At the PET-OMAD-S (machine-learned potential) level, CdAs$_2$ (cadmium diarsenide) (space group I4$_1$22) (at 1.5 GPa) shows a volume per atom of 23.9 Å³ per atom.
At the r2SCAN+SOC level, K$_2$MnCl$_4$Br$_2$ (space group I4/mmm) (+1.2% biaxial strain in the (001) plane) shows a magnetization M of 0.33 μB per atom.
At the PET-OMAD-S (machine-learned potential) level, MgAl (space group Cmcm) shows a volume per atom of 19.2 Å³ per atom.
According to DFT (r2SCAN), Al$_3$NPAs (space group Imm2) has a CBM effective mass of 0.22 mₑ.
At the HSE06+BSE level, AlN (aluminium nitride) (space group Fm$\bar{3}$m) (-1.5% biaxial strain in the (111) plane, other dimensions held) shows a RI at 589 nm (incl. excitons) of 2.352. Measurements on unstrained AlN (P63mc) find a refractive index of 2.1 (infrared).
At the DFT (r2SCAN) level, Cu3Sn2Pb (space group R32) shows a volume per atom of 19.3 Å³ per atom.
According to DFT (PBEsol), Sc$_3$FeO (space group Pm$\bar{3}$m) (-0.5% biaxial strain in the (111) plane) has a magnetization M of 0.23 μB per atom.
At the DFT (PBEsol) level, TiNbGa$_2$As$_2$ (space group P4mm) shows a calculated VBM–CBM gap of 0.00 eV.
At the DFT (PBEsol) level, La2BiO2 (space group I4/mmm) (+1.12% shear strain between [001] and [100]) shows a DOS within ~0.2 eV of E$_F$ of 0.157 states/eV per atom, an energy relative to the unstrained structure of 0.226 meV per atom and a shear stress τ of 0.282 GPa.
At the r2SCAN+rVV10 level, Rb$_2$CrF$_5$ (space group P4/mmm) shows a max. atomic spin moment m$_s$ of 2.521 Bohr magnetons.
According to HISS, Li2RaPbSe4 (space group I-42m, No. 121) (remark: without LO-TO splitting) has a highest Γ-point phonon frequency of 284 1/cm.
At the MACE-MPA-0 (machine-learned potential) level, BeCd$_4$S$_5$ (space group I$\bar{4}$) (at 0.5 GPa) shows a volume per atom of 23.0 Å³ per atom.
At the PBEsol+DMFT level, La$_6$MnZnN$_2$ (space group I4/mmm) (+2.4% biaxial strain in the (110) plane) shows a calculated VBM–CBM gap of 0.00 eV.
At the r2SCAN+rVV10 level, ordered In$_{0.5}$Al$_{1.5}$Ru (space group P4/mmm) shows a heat of formation of -0.47 eV per atom.
According to OFR2, ZnCdCl4 (space group P2221) (remark: doubtful: it includes the strain energy of another functional's geometry) has a heat of formation of -1.20 eV per atom.
At the DFT-LDA level, AlBN$_2$ (space group P$\bar{4}$m2) (+2% biaxial strain in the (001) plane) shows an energy relative to the unstrained structure of 9.823 meV per atom and a mean in-plane stress (negative in compression) of 9.846 GPa.
According to MACE-MPA-0 (machine-learned potential), Ga5N4Sb (space group I-4m2) (remark: doubtful: it relaxed to a cell whose proportions differ from the given one's by over 8%) has a second-order elastic constant C$_{44}$ of 3.16 GPa and a Poisson's ratio (Hill) of 0.406.
According to hybrid DFT (HSE06), AuGa5 (space group P-62m) (remark: doubtful: it relaxed to a cell whose proportions differ from the given one's by over 8%) has a lowest Γ-point phonon frequency excluding acoustic modes (imaginary reported as negative) of 15.18 1/cm.
At the hybrid DFT (HSE06) level, In3Al3P2Sb4 (space group P3m1) shows a volume per atom of 28.9 Å³ per atom.
At the hybrid DFT (HSE06) level, SrMg$_2$PAs (space group I4mm) shows a calculated minimum direct band gap of 1.841 eV.
According to DFT (r2SCAN), Al$_4$BAs$_3$Sb$_2$ (space group Cm) (on the lattice of Ga4BAs3Sb2) has a mean NN distance of 2.351 Å and a ⟨d$_{NN}$⟩ (Al site, 4-fold coordination) of 2.509 Å.
According to DFT (r2SCAN), V$_2$SiSb$_3$ (space group P$\bar{4}$m2) has a phonon resistivity ρ$_{ph}$ perpendicular to c at T = 300 K of 75.10 μΩ-cm, a phonon-limited resistivity along the c axis at 300 K of 104.4 μΩ-cm, a λ$_{ep}$ of 0.347 and an electronic mean free path ℓ at 300 K of 3.859 nm.
At the HISS level, ReIn (space group P6/mmm) (on the lattice of MnIn) (remark: without LO-TO splitting) shows a highest Γ-point phonon frequency of 181 1/cm.
According to MACE-MPA-0 (machine-learned potential), ordered CuS$_{0.25}$Se$_{0.25}$Te$_{0.5}$ (space group P3m1) (+1% biaxial strain in the (10-10) plane) has a lowest Γ-point phonon frequency excluding acoustic modes (imaginary reported as negative) of 33.05 1/cm.